Computed values

compound & case & method & remark & result \\
\hline
SiO2(101) surface in the α-cristobalite phase with a silanol number of 4.9 OH/nm² (single silanols) & etch step (*O)3SiF + CF2(g) → (*O)2SiF-CF2-*O (CF2 inserting into the Si-O back bond), A_cell = 1.63 nm² & r²SCAN+rVV10 & not checked against measurements & adsorption energy ΔE_ads of the unreacted species (more negative = more strongly bound) -0.43 eV; ΔE_rxn from isolated reactants to product -0.83 eV \\
Si(100)-(2×1), with one H on each dimer atom & reaction Si-H* + SiMe3(OEt) → Si-SiMe3* + EtOH (ligand exchange on a hydrogen-ended surface), 1.18 nm² cell & r²SCAN+rVV10 & not checked against measurements & E_ads of the unreacted molecule (negative = bound) -0.38 eV; reaction energy from separated reactants to separated products 0.70 eV; reaction energy excluding product desorption (separated reactants to adsorbed products) 0.34 eV; desorption energy E_des (gaseous product) 0.36 eV \\